Computed values

antiperovskite Co3GaN by DFT (PBEsol) (remark: without LO-TO splitting) => highest-frequency Γ mode without LO–TO splitting 622 cm-1
ordered RuNiGe0.5Si0.5 in P-6m2 by DFT-LDA => calculated band gap E_g 0.00 eV
NbNiCo2 in P4/mmm by DFT (PBEsol) => ΔE_f -0.25 eV atom⁻¹
ordered Mg0.25Cd0.25Zn0.5Se in Pm by DFT (PBEsol) => average volume per atom 24.7 Å^3/atom